{"formula": "In3Au3PdSn2", "sg": "P3m1", "case": "substitutional Cd on the Sn site (10-fold site), substitution level 1/8", "xc": "HSE12s", "average DOS within approximately ±0.4 eV of the Fermi level [states/eV per atom]": 0.277}
{"formula": "ScZn2", "sg": "P63/mmc", "case": "neutral Sc vacancy, 36-atom cell", "xc": "LDA", "average DOS within approximately ±0.4 eV of the Fermi level [states/eV per atom]": 0.794}
{"formula": "Ca2Ag3Ga4Al", "sg": "P-4m2", "case": "neutral Ca vacancy, 30-atom cell, from the pure elements", "xc": "r2SCAN+rVV10", "formation energy E_f [eV]": 3.40}
{"formula": "LaCoSb2(1 0 1) surface", "sg": "P4/nmm", "case": "8.0 Å thin film", "xc": "HSE03", "calculated bandgap [eV]": 0.00}
{"formula": "W2P3", "sg": "C2/m", "xc": "LDA", "average DOS within approximately ±0.2 eV of the Fermi level [states/eV per atom]": 0.330}
{"formula": "orthorhombic RuB2", "xc": "rev-vdW-DF2", "average DOS within approximately ±0.4 eV of the Fermi level [states/eV per atom]": 0.255}
{"formula": "KAg2VO4(1 0 0) surface", "sg": "I-42m", "case": "14.5 Å thin film", "xc": "mBEEF", "remark": "doubtful: it includes the strain energy of another functional's geometry", "surface energy per unit area [J m⁻²]": 0.34}
{"formula": "TaNiGe", "sg": "Pnma", "case": "(100) surface, 6.2 Å film", "xc": "LDA", "remark": "doubtful: it includes the strain energy of another functional's geometry", "surface energy per unit area [J m⁻²]": 3.25}
{"formula": "Pb2CdS3(0 0 1) surface", "sg": "Immm", "case": "18.2 Å thin film", "xc": "SevenNet-l3i5 (machine-learned potential)", "surface energy per unit area [J m⁻²]": 0.31}
{"formula": "ZrIn2Al(1 0 0) surface", "sg": "I4/mmm", "case": "10.3 Å thin film", "xc": "WC", "vacuum work function [eV]": 4.22}
{"formula": "ZrAg5", "sg": "C2/m", "xc": "MACE-MPA-0 (machine-learned potential)", "remark": "without LO-TO splitting", "maximum zone-center phonon frequency (no LO-TO splitting) [cm⁻¹]": 156}
{"formula": "Ta7Mo", "sg": "P-1", "case": "neutral C in an interstitial position, 32-atom host supercell", "xc": "r2SCAN+SOC", "average DOS within approximately ±0.4 eV of the Fermi level [states/eV per atom]": 1.017}
{"formula": "HgO", "sg": "P3_221", "case": "substitutional Co on the Hg site, substitution level 1/12", "xc": "HSE06", "remark": "doubtful: it includes the strain energy of another functional's geometry", "energy of substitution [eV]": -1.99}
{"formula": "Zr2Nb2C3", "sg": "R3m", "case": "neutral C interstitial, relative to the pure elements, supercell of 28 atoms", "xc": "vdW-DF3-opt1", "remark": "doubtful: it includes the strain energy of another functional's geometry", "formation energy E_f [eV]": -2.33}
{"formula": "Ti5Pt4Pd", "sg": "P4/mmm", "xc": "r2SCAN+SOC", "average DOS within approximately ±0.4 eV of the Fermi level [states/eV per atom]": 1.000}
{"formula": "Sc3Zr3MnAs2", "sg": "P31m", "case": "neutral Zr interstitial, relative to the pure elements, supercell of 27 atoms", "xc": "PBEsol", "formation energy E_f [eV]": 3.13}